DFT results

compound; space group; method; remark; result
Bi2BrHoO4; P4/mmm, no. 123; HSE06; 4f levels left out; computed direct gap Eg^dir 2.81 eV
MnInO3; R3; r²SCAN+U; -; computed band-gap energy 0.84 eV
BaFe2O6; P-31m, no. 162; r²SCAN+U; -; V/N 13.4 Å³/atom
CoH5Ti; P4/mmm, no. 123; r2SCAN; -; net spin moment 0.00 μB/atom
KO4V2; Pmmn, no. 59; r²SCANh; -; V/N 13.4 Å³/atom
Al2FeNi; Pmmm, no. 47; r2SCAN; -; "mass per unit volume 5.74 g cm⁻³; cohesion energy 4.57 eV atom⁻¹; electronic density of states at the Fermi level N(EF) 0.374 per eV per atom"
As2Co2Y; I4/mmm, no. 139; r2SCAN; -; "mass per unit volume 7.55 g cm⁻³; cohesion energy 4.57 eV atom⁻¹; electronic density of states at the Fermi level N(EF) 0.325 per eV per atom"
O6PbSr2Ti; P21/c, no. 14; r2SCAN; -; computed direct gap Eg^dir 2.43 eV